Q: What does r2SCAN+SOC give for Hf4 Rh3 Zn1(100) (I4/mmm, no. 139) (6.9 Å film) (remark: doubtful: it includes the strain energy of another functional's geometry)?
A: The specific surface energy is 1.65 J/m².

Q: What does hybrid DFT (HSE06) give for Ga2 V1 Zr6(101̄0) (P6̄2m, no. 189) (13.0 Å film)?
A: The theoretical band gap E_g is 0.00 eV.

Task: estimate the PBEsol+DMFT result for C2 Hf2 Ti1(001) (C2/m, no. 12) (5.9 Å film).
Answer: largest local d moment surviving at long times in the paramagnet 0.136 Bohr magnetons, highest instantaneous on-site magnetic moment of the d electrons 1.574 Bohr magnetons and quasiparticle mass enhancement factor m*/m_b 1.100

Q: What does HSE06+D3(BJ) give for an isolated sheet of Ge1 S1 Se9 Sn4 (Cm, no. 8) (1 layer)?
A: The theoretical band gap E_g is 1.18 eV.